DFT results

According to r2SCAN with semicore states, an O atom (bonded to 3 Ga at 1.87 to 1.98 Å) in non-crystalline Ga2O3 (quenched, defect-free, sample ID 4) (remark: such values missed their lab check; a learned potential made the glass) has an electric quadrupole coupling constant C_Q of the O-17 nucleus of 4.95 MHz. According to PBE0-D3(BJ)//ωB97X-D3(BJ), the gas-phase dissociative ionization e⁻ + SnMe2(NH2) → SnMe(NH2)⁺ + CH3 + 2 e⁻ (remark: not checked against measurements) has a thermochemical threshold at 0 K of 9.17 eV. At the r2SCAN+rVV10//rev-vdW-DF2 level, the reaction Ta((CH3)3CN)(N(CH3)2)2(NH)* → Ta((CH3)3CN)(HN(CH3)2)(N(CH3)2)N* on N-terminated ε-TaN(10-11) (remark: this method puts whole depositions too far uphill) shows a surface reaction energy ΔE, each adsorbate in its own cell of -0.08 eV. At the RPBE-D3(0) on r2SCAN+rVV10 geometries level, one HCl molecule on free-standing pristine hexagonal bilayer SiO2 (remark: r2SCAN+rVV10 missed its lab check on the few such cases measured) shows an adsorption energy E_ads in the physisorbed state (negative when bound) of -0.205 eV and an energy in the potential well inside the pore with respect to the isolated gas species of 0.18 eV. According to r2SCAN on r2SCAN+rVV10 geometries, an O atom (in H2O, which has no bond to the surface; bonded to 2 H; accepting an H bond from N, donating an H bond to N) of reacted H2O2 (split into H2O (with no bond to the surface) and O (on Si)) on Si(100)-(2×1) with every dimer capped by one NH2 and one H, the NH2 groups aligned on one side of the row (surface coverage 0.85 nm⁻²) (remark: other products may be lower) has a Bader charge on O in the ground state of -1.29 e, a Bader charge on O in the core-hole state, including the charge of the hole of -0.80 e and a number of electrons gained by the adsorbate on core-hole formation from Bader analysis, which overestimates the charge transfer of 0.18. At the DFT (r2SCAN) level, an O atom (bonded to 1 In and 3 Zn; 2.73 Å from the defect) at an O vacancy holding one H (charge -1; as H on metal; the missing O was bonded to 1 Ga and 3 Zn; nearest metals Zn at 1.4 Å, Zn at 1.4 Å, Zn at 1.6 Å, Zn at 3.4 Å and Zn at 3.4 Å) in amorphous indium gallium zinc oxide with an atomic ratio of In:Ga:Zn = 1:3:6 (remark: such values missed their lab check; a learned potential made the glass; metals trap two of the electrons, and in HSE06 such forms are almost never as stable as charge +1) shows an electric quadrupole coupling constant C_Q of the O-17 nucleus of 2.40 MHz and a quadrupole asymmetry parameter η of 0.36. According to r2SCAN+rVV10, a W atom (bonded to 6 F, and to Mo of the surface) of intact adsorbed WF6 on bare Mo(110) (coverage 0.89 per nm²) (remark: partly dissociated, with a bond stretched by over 18%; at best metastable, as a reacted form is lower) has a shortest W–F bond length of 1.90 Å, a length of the longest tungsten–fluorine bond of 2.25 Å, a tungsten–molybdenum bond distance to the surface of 2.49 Å and a height along the surface normal, measured from the adsorbate-free slab's topmost heavy atom of 2.1 Å. According to DFT-PBEsol, randomly located niobium vacancy defects (V_Nb) in niobium disilicide (space group P6_222, #180) (defect-to-lattice-site ratio 12.2:100, corresponding to 37% of the niobium positions) has a minimum Nb–Nb nearest-neighbor distance of 3.02 Å, a shortest Nb–Si distance of 2.48 Å and a minimum Si–Si nearest-neighbor distance of 2.36 Å. At the one-shot HSE06 on r2SCAN+rVV10 orbitals and geometries level, an isolated slab with 5 metal-atom layers built from bulk antipolar Pbca HfO2 in the (210) orientation (orientation given in the axes of a 10.0 × 5.2 × 5.0 Å cell, both faces clean) (remark: not checked against measurements; the k-mesh can miss a band edge) shows an electron affinity from the bulk band edge for the surface with the higher vacuum level of 1.07 eV and an electron affinity χ of the lower-E_vac face, referenced to the bulk conduction band minimum of 0.98 eV. At the r2SCAN+rVV10 level, the etch step *Ga + *OH + HF(g) + H2O(g) → *Ga-F + H2O(g) + H2O(g) (HF turning OH into H2O, with H2O as the proton's relay) on OH/H-terminated GaN(10-10) (one OH per surface Ga, one H per surface N) (supercell cross-section 0.99 nm²) (remark: charges from the smooth valence density) shows a Bader charge on the reacting F in the TS of -0.81 e. At the HSE06 on r2SCAN geometries level, a Ga atom (bonded to 4 O; 3.95 Å from the defect) at interstitial H (charge -1; as a hydroxyl; nearest metals Zn at 2.5 Å, Zn at 2.5 Å, Zn at 3.2 Å, Ga at 3.6 Å and In at 3.6 Å) in InGaZnO4 in a low-density amorphous state at 4.75 g/cm³ (remark: such values missed their lab check; a learned potential made the glass; metals trap two of the electrons, and in HSE06 such forms are almost never as stable as charge +1) shows a ⁷¹Ga quadrupole coupling constant (C_Q) of 29.8 MHz. At the PBE0-D3(BJ)/SMD//B3LYP-D4 level, the aqueous cleavage of the Si-C bond of Si(OH)3-CH2OH (a cluster model of a low-k film, as made or after a plasma) by OH⁻ (associative attack at 1 molar etchant, with 3 more water molecules included explicitly) (remark: this method missed its lab check) shows a ΔGRC relative to isolated reactants (T = 25 °C) of -11.3 kJ mol⁻¹, an activation free energy from the separated reactants to the first transition state (Si–O bond formation) at 25 °C of 38.5 kJ mol⁻¹, a relative Gibbs energy of the intermediate adduct (25 °C, separated reactants taken as zero) of 13.5 kJ mol⁻¹, a ΔG(isolated reactants → transition state 2) for Si–C cleavage accompanied by H transfer at 25 °C of 108.8 kJ mol⁻¹ and a Gibbs energy ΔG of the post-reactive complex relative to the reactants at infinite separation (25 °C) of -121.4 kJ mol⁻¹.